Calculated properties

Y$_{2}$GaTe (space group R$\bar{3}$m, no. 166) was studied in DFT (PBEsol), where its ΔE$_{f}$ equals -1.00 eV per atom.
Within WC, ZrCuAl (space group P$\bar{6}$m2, no. 187) (remark: doubtful: it includes the strain energy of another functional's geometry) is found to have a ΔE$_{f}$ of -0.38 eV per atom.
Ca$_{3}$La$_{4}$ (space group I4/mmm, no. 139) was studied in SOGGA (remark: doubtful: it includes the strain energy of another functional's geometry), where its ΔE$_{f}$ equals 0.06 eV per atom.
Ca$_{2}$GeAs$_{2}$ (space group Cmc2$_{1}$, no. 36) was studied in DFT (PBEsol), where its ΔE$_{f}$ equals -0.82 eV per atom.
Within r2SCAN meta-GGA, LaCu$_{2}$F$_{6}$ (space group C2/m, no. 12) is found to have a ΔE$_{f}$ of -2.79 eV per atom.
Within SevenNet-0 (machine-learned potential), Cs$_{3}$K$_{3}$TeS$_{2}$Se$_{3}$ (space group R3, no. 146) is found to have a ΔE$_{f}$ of -0.98 eV per atom.
Within DFT (PBEsol), ordered ZrMo$_{0.5}$W$_{1.5}$O$_{8}$ (space group P1, no. 1) is found to have a ΔE$_{f}$ of -2.51 eV per atom.
Within rSCAN, cubic spinel ZnGa$_{2}$O$_{4}$ (remark: doubtful: it includes the strain energy of another functional's geometry) is found to have a ΔE$_{f}$ of -2.06 eV per atom.
CrMo$_{5}$Ge$_{2}$ (space group P$\bar{4}$m2, no. 115) was studied in DFT (PBEsol), where its ΔE$_{f}$ equals -0.17 eV per atom.
Within DFT (PBEsol), Al2Se3 (space group I41md) is found to have a ΔE$_{f}$ of -0.80 eV per atom. In experiments on Al2Se3 (phase not stated), the formation enthalpy is -135 kcal/mol (298 K).
Within r2SCAN+SOC, Zr$_{4}$TaC$_{4}$ (space group I4/m, no. 87) (remark: doubtful: it includes the strain energy of another functional's geometry) is found to have a ΔE$_{f}$ of -0.92 eV per atom.
Within HSE06 hybrid DFT, U$_{2}$Ir$_{2}$Sn (space group P4/mbm, no. 127) (remark: doubtful: it includes the strain energy of another functional's geometry) is found to have a ΔE$_{f}$ of -0.87 eV per atom.
SrBi2O4 (space group C2/m) was studied in r2SCAN+D3(BJ), where its ΔE$_{f}$ equals -1.92 eV per atom.
Within DFT (PBEsol), Cs$_{2}$KNa$_{3}$I$_{6}$ (space group Cm, no. 8) is found to have a ΔE$_{f}$ of -1.52 eV per atom.
ordered Ba$_{0.5}$Sr$_{0.5}$Cl$_{2}$ (space group R$\bar{3}$m, no. 166) was studied in MACE-MPA-0 (machine-learned potential), where its ΔE$_{f}$ equals -2.65 eV per atom.
Within HSE06+D3(BJ), Hf5S8Se2 (space group C2/m) (remark: doubtful: it includes the strain energy of another functional's geometry) is found to have a ΔE$_{f}$ of -1.80 eV per atom.
Zn$_{2}$NI (space group Pnma, no. 62) was studied in BEEF-vdW (remark: doubtful: it includes the strain energy of another functional's geometry), where its ΔE$_{f}$ equals -0.29 eV per atom.
Within DFT (PBEsol), Cd4Te3Se (space group Cm) is found to have a ΔE$_{f}$ of -0.41 eV per atom.
Mn4AlZn3 (space group Im-3m) was studied in RPA@PBEsol (remark: doubtful: it includes the strain energy of another functional's geometry), where its ΔE$_{f}$ equals -0.03 eV per atom.
Within HSE06 hybrid DFT, ScNi5Al4 (space group P4/mmm) (remark: doubtful: it includes the strain energy of another functional's geometry) is found to have a ΔE$_{f}$ of -0.67 eV per atom.
Ti2WP2 (space group P4/mbm) was studied in HSE06 hybrid DFT, where its ΔE$_{f}$ equals -0.96 eV per atom.
Within HSE06 hybrid DFT, Sr2NbO4 (space group I4/mmm) (remark: doubtful: it includes the strain energy of another functional's geometry) is found to have a ΔE$_{f}$ of -2.82 eV per atom.
ordered Ga$_{0.2}$Al$_{0.8}$As$_{0.2}$Sb$_{0.8}$ (space group R3m, no. 160) was studied in PBEsol+D3(BJ) (remark: doubtful: it includes the strain energy of another functional's geometry), where its ΔE$_{f}$ equals -0.07 eV per atom.
Cu$_{2}$HgSiSSe$_{3}$ (space group Cm, no. 8) was studied in DFT (PBEsol), where its ΔE$_{f}$ equals -0.32 eV per atom.
ordered ZnS$_{0.2}$Se$_{0.8}$ (space group I$\bar{4}$, no. 82) was studied in PET-MAD-S 1.6 (machine-learned potential), where its ΔE$_{f}$ equals -0.90 eV per atom.
PdSnS (space group Pca21) was studied in DFT-LDA (remark: doubtful: it includes the strain energy of another functional's geometry), where its ΔE$_{f}$ equals -0.63 eV per atom.
ordered IrAsTe$_{0.75}$Se$_{0.25}$ (space group R3, no. 146) was studied in DFT (PBEsol), where its ΔE$_{f}$ equals -0.46 eV per atom.
Within HSE06 hybrid DFT, Ga6PSb3As2 (space group C2) is found to have a ΔE$_{f}$ of -0.32 eV per atom.
Within PET-OMAD-S+D3(BJ) (machine-learned potential), Sb2SeTe2 (space group C2/m) is found to have a ΔE$_{f}$ of -0.14 eV per atom.
Within HSE06 hybrid DFT, FePd$_{2}$Pt$_{2}$ (space group Cm, no. 8) is found to have a ΔE$_{f}$ of -0.31 eV per atom.
CuPt-ordered Ga2PAs (space group R3m) was studied in DFT (PBEsol), where its ΔE$_{f}$ equals -0.35 eV per atom.
Within PET-OMat-S (machine-learned potential), Au$_{9}$Sn (space group C2/m, no. 12) is found to have a ΔE$_{f}$ of -0.03 eV per atom.